{"compound": "HCl adsorbate on Si(111) with a complete Si–F termination layer", "system": "adsorbed as the whole molecule, 0.87 per square nanometre", "method": "RPBE-D3//r2SCAN+rVV10", "remark": "not checked against measurements; an idealized termination", "adsorption energy E_ads (negative = exothermic) [eV]": -0.11}
{"compound": "Ge1 Si1", "space_group": "F-43m", "system": "primary knock-on germanium atom, PKA coordinated by 4 Si, 144-atom supercell, 0 K, recoil direction [0.32 -0.48 1], 26° from the direction to a bonded neighbor, impact parameter 1.1 Å with the Si atom 2.2 Å ahead, single trajectory, PKA energy 17.2 eV", "method": "r2SCAN molecular dynamics", "potential energy relative to the perfect crystal at 59.49 fs [eV]": 10.41, "potential energy relative to the perfect crystal at 92 fs [eV]": 13.35, "potential energy relative to the perfect crystal at 131.75 fs [eV]": 14.95, "potential energy relative to the perfect crystal at 201.3 fs [eV]": 12.07, "potential energy relative to the perfect crystal at 295.7 fs [eV]": 11.33, "potential energy relative to the perfect crystal at 444.75 fs [eV]": 10.92}
{"compound": "polar orthorhombic (Pca21) Hf0.5Zr0.5O2 with Ga on 12.5% of the cation sites and compensating vacancies on 3.12% of the O sites", "system": "stress-free, one quasi-random Hf14Zr14Ga4O62 cell", "method": "r2SCAN+rVV10", "density ρ [g/cm³]": 7.861, "effective polar optical phonon frequency [cm^-1]": 289}
{"compound": "Si2CN4", "space_group": "Aea2", "system": "In on Si's site", "method": "DD-RSH-CAM", "distance between In and its nearest neighbor N in the -3 charge state [Å]": 2.29, "distance of the In atom from the lattice site, charge -3 [Å]": 0.93}